Simulation summary

Crystal; Space group; Case; Method; Remark; Result
Cd₄Ag₅; I4/mmm; -; SevenNet-0 (machine-learned potential); -; lowest zone-center optical phonon frequency (negative if imaginary) 58.95 cm-1
NaGaW₂O₈; P3̄m1; -; PET-OMAD-S (machine-learned potential); -; lowest zone-center optical phonon frequency (negative if imaginary) 40.63 cm-1
Pd₃Hg₄; Immm; -; MACE-MPA-0 (machine-learned potential); -; lowest zone-center optical phonon frequency (negative if imaginary) 28.69 cm-1
C₄H₁₀N₂O₄; P2₁2₁2₁; under 2 GPa pressure; rVV10; -; lowest zone-center optical phonon frequency (negative if imaginary) 53.93 cm-1
Zr4VCrN6; C2/m; -; MACE-MPA-0 (machine-learned potential); -; lowest zone-center optical phonon frequency (negative if imaginary) 72.64 cm-1
C18H4F4N4Se4; P-1; -; rVV10; -; lowest zone-center optical phonon frequency (negative if imaginary) 32.45 cm-1
UCd2O5; C2/c; +1% biaxial strain in the (001) plane; DFT (r2SCAN); -; "lowest zone-center optical phonon frequency (negative if imaginary) 37.60 cm-1; direction-averaged optical dielectric constant 4.509; directionally averaged long-wavelength refractive index 2.123"
CeLi₂Au₃; P4/mmm; -; DFT-PBEsol; -; lowest zone-center optical phonon frequency (negative if imaginary) 55.75 cm-1
PtPd₁₅; P6̄m2; -; EAM (force field); -; lowest zone-center optical phonon frequency (negative if imaginary) 55.18 cm-1
MnRhCoGe; F4̄3m; -; DFT (LDA); -; lowest zone-center optical phonon frequency (negative if imaginary) 208.0 cm-1
Cd₂SeTe; P4̄m2; +2% [100] uniaxial strain; DFT (r2SCAN); -; lowest zone-center optical phonon frequency (negative if imaginary) 37.92 cm-1
Ba2Cu2CoO2Se2; I4/mmm; -; DFT-PBEsol; -; lowest zone-center optical phonon frequency (negative if imaginary) 61.06 cm-1
PuSi2; P6/mmm; -; DFT (LDA); not the ground state; lowest zone-center optical phonon frequency (negative if imaginary) 121.3 cm-1
SrPdCuGe₂; I4̄m2; -; MACE-MPA-0 (machine-learned potential); -; lowest zone-center optical phonon frequency (negative if imaginary) 46.35 cm-1
TaNbSi₂; R3̄m; -; PET-MAD-S 1.6 (machine-learned potential); -; lowest zone-center optical phonon frequency (negative if imaginary) 116.2 cm-1
HfZrTiSiS₈; I4̄; -; MACE-MPA-0+D3(BJ) (machine-learned potential); -; lowest zone-center optical phonon frequency (negative if imaginary) -76.73 cm-1
YB₂C; Pmma; -; PET-OMat-S (machine-learned potential); -; lowest zone-center optical phonon frequency (negative if imaginary) 159.5 cm-1
WAu₅Pd₂; Fmmm; -; MACE-MPA-0 (machine-learned potential); -; lowest zone-center optical phonon frequency (negative if imaginary) 40.91 cm-1
ZnIn₂GeO₆; P3̄m1; -; rev-vdW-DF2; -; lowest zone-center optical phonon frequency (negative if imaginary) 15.99 cm-1
CrFeNi₆; P4/mmm; -; MEAM (force field); -; lowest zone-center optical phonon frequency (negative if imaginary) 140.7 cm-1
SrPbCr₂O₈; I4̄m2; -; DFT-PBEsol; doubtful: two programs disagree under PBEsol; lowest zone-center optical phonon frequency (negative if imaginary) 47.28 cm-1
Fe₂CrCSn; P4/mmm; -; rVV10; doubtful; lowest zone-center optical phonon frequency (negative if imaginary) 133.8 cm-1
La4SbAs2Te; P2/m; -; hybrid DFT (HSE06); -; lowest zone-center optical phonon frequency (negative if imaginary) 69.65 cm-1
ZrV₂CrC₄; R3m; -; MACE-MPA-0 (machine-learned potential); -; lowest zone-center optical phonon frequency (negative if imaginary) 106.6 cm-1